First-principles data

Compound; Space group; System; Theory; Remark; Result; measured
CuO4Sn3; P4mm; -1% biaxial strain in the (001) plane; DFT (LDA); -; DOS near EF (about ±0.2 eV) 0.209 states/eV per atom; -
PtSbSe3; C2/m; on the lattice of PtSbTe3; DFT (PBEsol); doubtful; DOS near EF (about ±0.2 eV) 0.234 states/eV per atom; -
FeO3Ti; Cmcm; -; DFT (PBEsol); -; "DOS near EF (about ±0.2 eV) 0.418 states/eV per atom; spin polarization around the Fermi energy -99.61 %; largest on-site spin moment 3.601 μ_B; structural energy difference relative to the Pnma form 29.04 meV/atom"; FeO3Ti (R-3): ordered moment 4 μB (for Fe, approximate, neutron diffraction)
MnFeTe2; -; sheet; DFT (PBEsol); -; "DOS near EF (about ±0.2 eV) 0.616 states/eV per atom; spin polarization around the Fermi energy 51.33 %; largest on-site spin moment 2.081 μ_B"; -
beta-NiZn; Pm-3m; -1.2% uniaxial strain along [001]; DFT (r2SCAN); -; "DOS near EF (about ±0.2 eV) 0.556 states/eV per atom; average electron speed at the Fermi level 4.879 10⁵ m/s; uniaxial normal stress (compression negative) 0.031 GPa"; -
ordered Co3Ga0.5Al0.5; P4/mmm; at 1.5 GPa; DFT (PBEsol); -; "DOS near EF (about ±0.2 eV) 1.580 states/eV per atom; spin polarization around the Fermi energy -79.66 %; largest on-site spin moment 1.333 μ_B"; -
MoO4Ta; P-6m2; -; rev-vdW-DF2; -; DOS near EF (about ±0.2 eV) 0.489 states/eV per atom; -
CN3Ti4; P4/mmm; -; DFT (PBEsol); -; DOS near EF (about ±0.2 eV) 0.399 states/eV per atom; -
B19 WIr; Pmma; +1.12% shear strain between [001] and [010]; LDA (VWN); -; "DOS near EF (about ±0.2 eV) 0.626 states/eV per atom; average electron speed at the Fermi level 5.757 10⁵ m/s"; -
MnNi6Pt; Pmm2; -; DFT (LDA); -; "DOS near EF (about ±0.2 eV) 1.480 states/eV per atom; spin polarization around the Fermi energy -46.08 %; largest on-site spin moment 3.208 μ_B"; -
AlNi2Ru; Fm-3m; on the lattice of MnNi2Al; DFT (r2SCAN); -; "DOS near EF (about ±0.2 eV) 0.930 states/eV per atom; average electron speed at the Fermi level 2.902 10⁵ m/s; spin polarization around the Fermi energy -42.50 %; largest on-site spin moment 1.253 μ_B"; -
CrTe4W; P-6m2; +2.4% biaxial strain in the (0001) plane; rev-vdW-DF2; -; "DOS near EF (about ±0.2 eV) 0.374 states/eV per atom; spin polarization around the Fermi energy 78.55 %; largest on-site spin moment 2.411 μ_B; total energy per atom referenced to zero strain 9.114 meV/atom; mean in-plane stress (negative in compression) 2.408 GPa"; -
Co2MoNi; Pmm2; on the lattice of MnCo2Ni; DFT (PBEsol); -; "DOS near EF (about ±0.2 eV) 1.150 states/eV per atom; average electron speed at the Fermi level 2.540 10⁵ m/s; spin polarization around the Fermi energy -21.17 %; largest on-site spin moment 1.107 μ_B"; -
CaF2-type cobalt disilicide; -; -2.25% biaxial strain in the (110) plane, other dimensions held; DFT (PBEsol); -; "DOS near EF (about ±0.2 eV) 0.324 states/eV per atom; average electron speed at the Fermi level 7.704 10⁵ m/s; total energy per atom referenced to zero strain 19.20 meV/atom; mean in-plane stress (negative in compression) -11.46 GPa"; -
ordered HfGe0.5Sn0.5; P3m1; on the lattice of Pb2GeSn; DFT (PBE); -; "DOS near EF (about ±0.2 eV) 1.584 states/eV per atom; average electron speed at the Fermi level 2.309 10⁵ m/s"; -
Al2C3Ti5 MAX phase; -; +3% biaxial strain in the (0001) plane; DFT (PBEsol); -; "DOS near EF (about ±0.2 eV) 0.316 states/eV per atom; total energy per atom referenced to zero strain 26.27 meV/atom; mean in-plane stress (negative in compression) 10.47 GPa"; -